Simulation summary

r2SCAN+rVV10 predicts that the (011) face of monoclinic LiGaBr4 (space group P2_1/c, monoclinic) has an ionization potential of 7.49 eV.
r2SCAN+U gives monoclinic SrAcFeTaO6 (space group Pc, monoclinic) a B_0 of 148 GPa.
r2SCAN gives tetragonal BaSr2MoSe6 (space group I4/mcm, tetragonal) a density of 4.97 g/cc, an energy above the convex hull of competing phases of 249 meV atom⁻¹ and a cohesive energy (E_coh) of 4.06 eV per atom.
r2SCAN gives orthorhombic TiTaCr (space group Cmcm, orthorhombic) a density of 9.88 g/cc, an energy above the convex hull of competing phases of 67 meV atom⁻¹, a cohesive energy (E_coh) of 5.31 eV per atom and a density of states at the Fermi level of 0.72 per eV per atom.